DFT results

When the (114) surface plane of Na4Li3Ba8AgTe8F8 (space group P-42m, #111) is calculated with r2SCAN+rVV10, the surface energy is 0.48 J/m². We ran r2SCAN on the (001) surface plane of W2NiRhB2 (space group Pmn21, #31) (non-spin-polarized) and found that its surface energy is 3.11 J/m². When the (101) surface plane of NiGa4 (space group I4/mmm, #139) (non-spin-polarized) is calculated with r2SCAN, the surface energy is 0.87 J/m². When the (110) surface plane of BaSrHfSnO6 (space group F-43m, #216) is calculated with r2SCAN, the surface energy is 1.46 J/m². When the (0001) surface plane of tetradymite-type Bi2TeSe2 is calculated with r2SCAN+rVV10, the surface energy is 0.16 J/m². We ran PBEsol on the (221) surface plane of L12 TiAl3 and found that its surface energy is 1.45 J/m². When the (10-11) surface plane of La3IrO6 (space group R-3, #148) is calculated with r2SCAN (remark: may be polar), the surface energy is 1.04 J/m². When the (010) surface of YRhGeO5 (space group Pbam) is calculated with r2SCAN (remark: may be polar), the surface energy is 1.66 J/m².